Within r2SCAN, Ti₂MgO₄ [Fd3̄m] (under biaxial strain of -3.6% in the (111) plane, other dimensions fixed) is found to have an avg. NN distance rNN of 1.921 Å, a min. Ti–1NN distance of 2.006 Å and a maximum first-shell Ti–neighbour separation r_max of 2.013 Å.
La₂LiO₃H [Immm] (applied [100]–[010] shear of +1.5%) was studied in HSE06, where its avg. NN distance rNN equals 2.112 Å, its min. H–1NN distance equals 1.778 Å and its maximum first-shell H–neighbour separation r_max equals 1.778 Å.
lead sulfide [Amm2] (under biaxial strain of +1.5% in the (001) plane, other dimensions fixed) was studied in HSE06, where its avg. NN distance rNN equals 2.742 Å, its min. Pb–1NN distance equals 2.737 Å and its maximum first-shell Pb–neighbour separation r_max equals 3.273 Å.
Within r2SCAN, Cs4CuAuAs2 [C2/m] (on the lattice of Cs4CuAgAs2) is found to have an avg. NN distance rNN of 3.023 Å and an average nearest-neighbor distance at the 2-coordinate Au site of 2.508 Å.